Computed values

r2SCAN ΔSCF on r2SCAN+rVV10 geometries run on α-cristobalite SiO2(101) surface with 4.9 single silanol groups per nm², C atom (in C12H31AlN3; bonded to 2 H, N and C; C-N 1.51 Å, C-C 1.51 Å; one of 2 alike) of reacted Al(NEt2)3 (turned into C12H31AlN3 (with H from the slab, on O)), adsorbed at an areal density of 0.61/nm² (remark: not checked against measurements; other products may be lower) finished: core-level C 1s binding-energy shift (relative to C bonded to 2 H, N and C in gaseous Al(NEt2)3) = 0.79 eV, initial-state part of the C 1s shift (relative to C bonded to 2 H, N and C in gaseous Al(NEt2)3) = 1.39 eV, final-state (screening) part of the C 1s shift (relative to C bonded to 2 H, N and C in gaseous Al(NEt2)3) = -0.60 eV